Calculated properties

Within PBEsol, the band of the O-H stretch of hydrogen-bonded OH bonded to Si (the 3rd highest in wavenumber of 3 such; one mode per cell) at the reacting site before the step O-H* + SiMe3Cl → O-SiMe3* + HCl on a-SiO2 terminated by OH at an areal density of 4.1 nm⁻² (cell area 1.5 nm²) (remark: not checked against measurements; one small patch, and a learned potential made the glass) is found to have an infrared intensity (per cell, field normal to the surface) of 23 km/mol.
Within rev-vdW-DF2, the band of the bend of SiH bonded to Cl and two Si (the higher in wavenumber of 2 such; one mode per cell) at the reacting site before the step Cl* + H* → HCl(g) (with one atom from each of two neighbouring top atoms that aren't dimerised (SiH-Cl and GeH-H); each site atom also has an outer H) on otherwise H-covered Si(001)-2×1 (2.4 nm² cell) (remark: not checked against measurements) is found to have an infrared intensity (per cell, field normal to the surface) of 14 km/mol.
The band of the rock of CH3 bonded to O (mixed with the bend of NH bonded to two Si; 7 modes per cell) at the reacting site after the step N-H* + Hf(OMe)4 → N-Hf(OMe)3* + MeOH on β-Si3N4(0001) with 6.0 NH2 and 6.0 NH per nm² (1.5 nm² cell) was studied in rev-vdW-DF2 (remark: not checked against measurements; the product may have lower forms), where its infrared intensity (per cell, field normal to the surface) equals 59 km/mol.
Within rev-vdW-DF2, the band of the symmetric C-H stretch of CH3 bonded to O (one mode per cell) at the reacting site before the step OMe* + H* → MeOH (earlier: MeOH dissociates at a bond to H) on clean Ru(0001) surface (cell area 1.0 nm²) (remark: not checked against measurements) is found to have an infrared intensity (per cell, field normal to the surface) of 21 km/mol.